DFT results

With transition-state theory on HSE06-D3(BJ)//r²SCAN+rVV10, we obtain for the reaction O-H* + Si(nPr)(OMe)3 → O-Si(nPr)(OMe)2* + MeOH (Si(nPr)(OMe)3 = trimethoxy(propyl)silane) on methylated amorphous SiO2 (a model of SiOCH), with 2.8 Si-CH3 and 1.4 OH per nm² (1.45 nm² cell, gas at 10 Pa) (remark: r2SCAN+rVV10 missed its lab check on sticking probabilities; one patch of a glass that a learned potential made; the saddle covers only part of the step; the slab may have a lower form) a log10 of the net rate per site in s⁻¹ at 150 °C, for this reaction in the absence of competing ones of -7.6, a log10 of the net rate per site in s⁻¹ at 250 °C, for this reaction in the absence of competing ones of -7.1, a log10 of the net rate per site in s⁻¹ at 350 °C, for this reaction in the absence of competing ones of -6.8 and a log10 of the net rate per site in s⁻¹ at 450 °C, for this reaction in the absence of competing ones of -6.5.